DFT results

ZnO:Hf (P63mc, [Hf] = 1.2×10²¹ cm⁻³, 2.78% of Zn sites) (ordered array of charge-neutral dopants, undoped r2SCAN cell parameters, dopant point group 3m) was studied in DFT (r2SCAN) (remark: not checked against measurements), where its average distance from Hf to its nearest neighbors equals 1.960 angstrom, its shortest distance from Hf to an atom in its first coordination shell equals 1.958 angstrom, its max. Hf NN distance equals 1.964 angstrom, its off-site displacement of the hafnium atom equals 0.07 angstrom and its average distance from the original host atom to its nearest neighbors before substitution equals 1.973 angstrom.

Within DFT (r2SCAN), Hf-doped β-Ga2O3 (C2/m, 1.67% of Ga sites substituted, 6.3×10²⁰ cm⁻³) (periodic array of neutral dopants, site beside 6 O, at the undoped r2SCAN lattice, site symmetry m) (remark: not checked against measurements) is found to have an average distance from Hf to its nearest neighbors of 2.068 angstrom, a shortest distance from Hf to an atom in its first coordination shell of 2.004 angstrom, a max. Hf NN distance of 2.143 angstrom, an off-site displacement of the hafnium atom of 0.07 angstrom and an average distance from the original host atom to its nearest neighbors before substitution of 1.998 angstrom.